First-principles data

Calculations on a stack of MoS2, MoS2 and WS2 (bottom to top) in AbA BcB CaC stacking (anion positions in capital letters, lowest plane first, strained to remove the lattice mismatch) with r2SCAN+rVV10 (remark: not checked against measurements) yield a sheet density of electrons donated by layer 1 to layer 2 above of 1.68 ×10¹² cm⁻² and a sheet density of electrons donated by layer 2 to layer 3 above of 0.77 ×10¹² cm⁻². Calculations on trilayer MoSe2–WSe2–WSe2 stacked AbA–BaB–AbA from the bottom up (anion positions in capital letters, lowest plane first, strained to remove the lattice mismatch) with r2SCAN+rVV10 (remark: not checked against measurements) yield a sheet density of electrons donated by layer 1 to layer 2 above of -1.14 ×10¹² cm⁻² and a sheet density of electrons donated by layer 2 to layer 3 above of 0.08 ×10¹² cm⁻².